Calculated properties

| Crystal | Symmetry | Functional | Result |
|---|---|---|---|
| Fe3Pt4Cu2 | C2/m | DFT (r2SCAN) | magnetic moment 1.2 Bohr magnetons per atom |
| Ag2TaSbO6 | Fm-3m | r2SCAN + spin-orbit coupling | spin splitting ΔEVB 0.00 meV; spin-splitting parameter α of the valence band 0.00 eV Å; conduction band spin-splitting energy 0.00 meV; conduction-band spin-splitting coefficient α 0.00 eV Å |
| La2Rh2Ge | C2/c | DFT (r2SCAN) | imaginary part of the dielectric constant due to interband transitions at 3 eV 18; imaginary part of the dielectric constant due to interband transitions at 5 eV 8.7 |
| Y2Cu2GeSi | P-6m2 | DFT (r2SCAN) | Bader partial charge averaged over Y sites 1.74 e; Bader partial charge averaged over Cu sites -0.56 e; Bader partial charge averaged over Ge sites -1.21 e; Bader partial charge averaged over Si sites -1.15 e |